Computed values

## cubic LiNbCoAl (space group F-43m, cubic)
DFT (r2SCAN) results
m<sub>e</sub>*: 0.34 m_0

## Ba3Sc2TaO9 (space group P-3m1)
DFT (r2SCAN) results
absolute value of eQV_zz/h at the tantalum nucleus: 32.4 MHz
Ta NQR frequency ν<sub>NQR</sub> (highest line): 6.95 MHz

## tetragonal MgNiGe<sub>2</sub> (space group P4/nmm, tetragonal)
DFT (r2SCAN) results
magnesium electric field gradient (V<sub>zz</sub>): 0.16 ×10²¹ V/m²
EFG asymmetry parameter η at the Mg site: 0.00
absolute value of eQV_zz/h at the magnesium nucleus: 0.754 MHz
Mg NQR frequency ν<sub>NQR</sub> (highest line): 0.226 MHz
nickel electric field gradient (V<sub>zz</sub>): -3.85 ×10²¹ V/m²
EFG asymmetry parameter η at the Ni site: 0.00

## trigonal La<sub>6</sub>Al<sub>2</sub>GeS<sub>14</sub> (space group P3, trigonal)
r²SCAN + SOC results
split-off energy Δ<sub>so</sub>: 0.14 eV
valence-band spin splitting: 0.00 meV
spin splitting of the conduction band: 3 meV

## orthorhombic Cr<sub>2</sub>SeS<sub>2</sub> (space group Immm, orthorhombic)
DFT (r2SCAN) results
C44: 25.7 GPa
C55: 70.8 GPa
C66: 47.8 GPa

## ScMg2Zn3 (space group P-3m1)
DFT (r2SCAN) results
Sc 3d contribution to N(E<sub>F</sub>) in states per eV per Sc atom: 0.73
Zn 3d contribution to N(E<sub>F</sub>) in states per eV per Zn atom: 0.006

## C3H3N7O3 (space group P-1)
r²SCAN+rVV10 results
C11: 47.2 GPa
C12: 5.9 GPa
C13: 12.5 GPa
C22: 24.1 GPa
C23: 6.0 GPa
C33: 38.3 GPa

## La6Zn3Al (space group P21/m)
DFT (r2SCAN) results
La 5d PDOS per atom integrated over occupied states: 2.5
occupied La 5d band center relative to the Fermi level: -1.34 eV
La 4f PDOS per atom integrated over occupied states: 0.1
occupied La 4f band center relative to the Fermi level: -0.79 eV
Zn 3d PDOS per atom integrated over occupied states: 9.9
occupied Zn 3d band center relative to the Fermi level: -7.06 eV